Task: estimate the r²SCAN result for an ordered alloy with Al on 1 of 16 W sites in W [Im-3m, #229] (neutral W15Al cell of symmetry Pm-3m, in tension along [100], other stresses relaxed).
Answer: transverse strain along [010] at 1% tensile strain -0.3 %, transverse strain along [010] at 2.5% tensile strain -0.7 %, transverse strain along [010] at 5% tensile strain -1.4 %, transverse strain along [010] at 7.5% tensile strain -2.1 %, transverse strain along [010] at 10% tensile strain -2.9 % and transverse strain along [010] at 12.5% tensile strain -3.7 %

Q: What does TASK give for In on P's site near the interface of pseudomorphic In0.5Ga0.5As on InP(001) (5.2 Å into the InP from interface 1, at a site bonded to 4 In) (remark: one site in one model; the same calculation in HSE06 missed its lab check)?
A: The energy of the +1/0 transition level relative to the valence-band edge of In0.5Ga0.5As is 0.08 eV and the energy of the 0/-1 transition level relative to the valence-band edge of In0.5Ga0.5As is 0.43 eV.

Task: estimate the rev-vdW-DF2 result for the band of the O-H stretch of OH bonded to Hf and Si (one mode per cell) at the reacting site after the step O-HfCl2(OH)* + H2O → O-HfCl(OH)2* + HCl (earlier: HfCl4 binds at O-H and loses Cl as HCl, then H2O replaces the grafted group's Cl with OH, releasing HCl) on hydroxylated (101) face of α-cristobalite SiO2 with 4.9 OH nm⁻² present as single silanols (1.6 nm² cell) (remark: such values missed their lab check in r2SCAN+rVV10; the product may have lower forms).
Answer: ν̃_harm 3595 cm⁻¹

Task: estimate the PBEsol + harmonic transition-state theory on rescaled r2SCAN geometries and vibrations result for chlorine hopping between interstitial positions in NbC [Fm-3m, #225] (at rest Cl takes a site of C and pushes that atom out) (remark: not checked against measurements; the small cell strains the interstitial, raising its energy; the small cell strains the saddle, raising its energy; a lower path may have been missed; most of the impurity would be trapped at vacancies, so a measured diffusivity would be lower; reaching this path from the most stable site may cost more).
Answer: log10 of the diffusion coefficient in m²/s at 100 °C -62.7, log10 of the diffusion coefficient in m²/s at 400 °C -38.3, log10 of the diffusion coefficient in m²/s at 800 °C -27.0, activation energy for diffusion from the Arrhenius slope at 400 °C 4.05 eV and log10 of the diffusion pre-exponential factor D_0 (m²/s) at 400 °C -7.9

Q: What does HISS give for niobium incorporated on the aluminum sublattice (NbAl) in α-Al2O3 [R-3c, #167] (net spin 2 μB at charge 0 and 3 μB at charge -1) (remark: such barriers missed their lab check, and real ones can be far lower)?
A: The ΔE_b for electron capture, q = 0 (classical, from potential energy curves along the configuration coordinate) is 0.50 eV and the Marcus barrier for electron capture in charge state 0 is 0.46 eV.

Q: What does RPBE//rev-vdW-DF2 give for the surface reaction Ta(CH3O)3(NH)(ads) + H(ads) → Ta(CH3O)2(NH)(ads) + CH3OH(ads) on N-terminated ε-TaN(10-11) (remark: a lower path, on which other bonds change too, may exist; only an estimate, as no saddle converged)?
A: The ΔE‡ from the separately adsorbed reactants is 1.87 eV.

Q: What does PBEsol on HSE06 geometries give for beryllium incorporated on the boron sublattice (BeB) in hexagonal BN (at the measured lattice, charge 0, spin 1/2, about C2v symmetry, nucleus: N with 3 B at 1.44 to 1.47 Å, 4.45 Å from the atom with the most spin)?
A: The ¹⁴N isotropic hyperfine coupling constant is 2.15 MHz, the ¹⁴N anisotropic hyperfine constant b (A∥ = a + 2b) is 4.58 MHz and the atomic spin population (Voronoi partitioning) is 0.090 electrons.

Task: estimate the PBEsol on HSE06 geometries result for the complex formed by boron incorporated on the silicon sublattice and magnesium incorporated on the silicon sublattice (BSi–MgSi) in β-Si3N4 (charge -2, spin 1/2, about Cs symmetry, nucleus: Si with 4 N at 1.73 to 1.77 Å, 3.19 Å from the atom with the most spin, mean of 2 alike) (remark: the isotropic part lacks core polarization).
Answer: isotropic part of the ²⁹Si hyperfine tensor 3.74 MHz and b(²⁹Si) (A∥ = a + 2b) -0.61 MHz

Q: What does harmonic transition-state theory on rev-vdW-DF2 give for the reaction Ti(CH3)Cl3* + Al* → Ti(CH3)Cl2* + AlCl* on Al-terminated γ-TiAl(110) precovered with 17.5 Al per nm² (1.37 nm² cell) (remark: this method missed its lab check on clean surfaces' barriers; only an estimate, as no saddle converged; may be too fast, as any rise to the separated fragments isn't counted)?
A: The log10(k_f/s⁻¹) at 200 °C, per site at unit coverages is 12.9, the log10(k_f/s⁻¹) at 300 °C, per site at unit coverages is 12.8 and the log10(k_f/s⁻¹) at 400 °C, per site at unit coverages is 12.7.

Q: What does r2SCAN on HSE06 geometries give for a substitutional rhenium dopant (ReC) in cubic diamond (C) (charge 0, spin 1/2, about D2d symmetry, nucleus: C with 3 C at 1.51 Å and 1 Re at 1.85 Å, 1.85 Å from the atom with the most spin, mean of 4 alike) (remark: in a test radical the isotropic part was over 25% off the all-electron value)?
A: The A_iso(¹³C) is -14.4 MHz and the dipolar ¹³C hyperfine coupling constant T (A∥ = a_iso + 2T) is 0.62 MHz.

Task: estimate the HSE result for K adatom on free-standing monolayer GaSe (remark: depends on the cell's size; such values missed their lab check).
Answer: charge-state transition level (0/−1) referenced to the VBM 2.53 eV, charge-state transition level (0/−1) under the CBM 0.31 eV and absolute (0/-1) transition level (vacuum level = 0) -3.78 eV

Q: What does r2SCAN on r2SCAN+rVV10 geometries give for a freestanding ZrO2 membrane with (001) faces and 6 cation layers, derived from the polar oIII polymorph (Pca2_1) (polar axis c, 1×2 cell, with 2 × (OH⁻ added on the positive face and H⁺ added on the negative face), doped with 1 Zn for Zr and 1 O vacancy per 53 Å² cell, dopants in the outermost cation layer at the polarization's positive face) (remark: not checked against measurements; the doped film is only metastable)?
A: The incorporation energy of Zn from wurtzite ZnO, with monoclinic ZrO2 as by-product is 0.410 eV per Zn.

Task: estimate the r2SCAN+rVV10 result for Ti-doped tetragonal ZrO2 (P42/nmc) with 12.5% of the cation sites substituted (clamped to the polar phase's (111) plane at -2% biaxial strain, in its own lowest orientation, one quasi-random Zr28Ti4O64 cell) (remark: the tetragonal cell is distorted, and is tetragonal only on average).
Answer: Ti effective coordination number 4.7

Task: estimate the LAK with a full core hole on r2SCAN geometries result for the mean spectrum of 8 random O atoms in a-InGaZnO4 model prepared by cooling at 270 K/ps (defect-free, quenched sample 5, 1 eV broadening, energy scale calibrated to ZnO's measured peak) (remark: not checked against measurements; a learned potential made the glass).
Answer: X-ray absorption cross-section σ at O K-edge peak 1 of 2 0.98 Mb and O K-edge absorption cross section at the 2nd of 2 peaks 0.63 Mb

Q: What does r2SCAN-D4//ωB97X-D3(BJ) give for the product complex of the gas-phase protolysis Rh(EtCp)(CO)2 + CH3OH → Rh(CH3O)(CO)2 + EtCpH (singlet; EtCpH: 1-ethylcyclopentadiene) (remark: not checked against measurements)?
A: The enthalpy relative to the separated reactants at 298 K is 51.8 kJ/mol.

Task: estimate the rev-vdW-DF2 result for the transition state for diffusion of B into the Mo(100) surface (1.3 B atoms/nm², between its most stable site on the surface and that up to 2.15 Å deep) (remark: the saddle leads to a state with a displaced host atom).
Answer: frozen-host vibration frequency of the boron atom for the softer of its two modes transverse to the path 319 cm⁻¹ and larger of the two boron normal-mode frequencies transverse to the reaction path with the host immobilized 575 cm⁻¹

Q: What does r2SCAN+rVV10 on rev-vdW-DF2 geometries give for an ordered monolayer of the phosphonic acid C12H24F3O3P (R-PO(OH)2 → RPO3H* + H*, R = 12,12,12-trifluorododecyl, H* on a surface anion) on bare wurtzite ZnO(10-10) (remark: not checked against measurements; a small difference, which magnifies errors; at one density or more, protons moved, so the layer isn't quite the equation's product)?
A: The differential reaction energy per molecule from 2.39 to 2.98 molecules/nm² (negative = favorable) is -4.5 eV and the differential reaction energy per molecule from 2.98 to 3.98 molecules/nm² (negative = favorable) is -3.2 eV.

Task: estimate the r2SCAN with half a core hole result for an O atom (neighbours Ga at 1.85 Å (which has 4 O), Zn at 1.94 Å (4 O), Zn at 2.09 Å (4 O), Zn at 2.14 Å (2 O); 2.93 Å from the defect) at an O vacancy (charge 0; the missing O was bonded to 1 Ga and 2 Zn; nearest metals Zn at 1.3 Å, Ga at 1.8 Å, Zn at 2.8 Å, Ga at 3.0 Å and Zn at 3.1 Å) in amorphous ternary oxide containing gallium and zinc in a mole ratio of 2 to 1 (remark: such values missed their lab check; a learned potential made the glass; includes a lasting rearrangement of the glass).
Answer: defect-induced shift of the same atom's O K-edge onset -0.26 eV and O K-edge absorption centroid shift relative to the same atom without the defect -0.36 eV

Q: What does DD-PBE0 give for O-vacancy defect in a-In-Hf-Zn-O of metal composition In:Hf:Zn = 3:1:2 (atomic) (mean over sites, Fermi level at the conduction band minimum, against ½O2) (remark: a learned potential made the glass; not checked against measurements)?
A: The energy of formation for charge state +2 is 3.77 eV.

Task: estimate the r2SCAN+rVV10 result for TiO2:P (rutile, 4 P_Ti and 1 V_Ti in 12 formula units) (lowest arrangement found, stress-free, space group C2) (remark: not checked against measurements; the rutile cell is partly reconstructed).
Answer: effective coordination number (ECoN) of Ti 4.9, maximum atomic displacement of Ti relative to its ideal position 1.85 angstrom and maximum atomic displacement of O relative to its ideal position 1.58 angstrom

Task: estimate the HSE06 on r2SCAN geometries result for an In atom (bonded to 6 O at 2.07 to 2.42 Å) in amorphous mixed oxide of indium, gallium and zinc in the atomic proportions 2:1:3 (defect-free, quenched sample 7) (remark: such values missed their lab check, which had only other elements; a learned potential made the glass; the sign means little, as η is near 1).
Answer: ¹¹⁵In quadrupolar coupling constant C_Q 223 MHz

Q: What does HSE give for Ge on Ga's site next to interstitial N in wurtzite GaN [P63mc] (charge +1, spin 1/2, about C1 symmetry, nucleus: Ga with 4 N at 1.93 to 1.95 Å, 4.54 Å from the atom with the most spin) (remark: the isotropic part lacks core polarization)?
A: The Fermi contact term for ⁶⁹Ga is 14.5 MHz and the b(⁶⁹Ga) (axial hf term, A∥ = a + 2b) is 2.26 MHz.

Q: What does ωB97M-V/SMD//B3LYP-D4 give for the first intermediate in the aqueous oxidation of the Si-C bond of SiF3-CH2SiH3 (a cluster model of SiC or SiCO) by H2O2 with F⁻ (3 further explicit waters, etchant at 1 mol/L, its parts already together, multistep oxidation; at this point: adduct)?
A: The bond order (Wiberg) of the Si–C linkage to the departing fragment is 0.76, the charge of the central Si in Knizia's intrinsic atomic orbital scheme is 1.95 e and the IAO-derived partial atomic charge on the C being displaced is -1.13 e.

Task: estimate the PBEsol ΔSCF on r2SCAN+rVV10 geometries result for a surface Ga atom (bonded to 3 As, and to O of the adsorbate; 0.4 Å below the adsorbate-free surface's top heavy atom; one of 2 alike) beside intact adsorbed O3 on clean GaAs(110) surface (coverage 0.74 per nm²) (remark: its lab check passed, but had no case like this; its calibration, in a metal, may not carry over; at best metastable, as a reacted form is lower; a bond of the surface opens).
Answer: Ga 2p3/2 BE (vs. E_vac of the adsorbate-free surface, one-point calibration to experiment) 1121.91 eV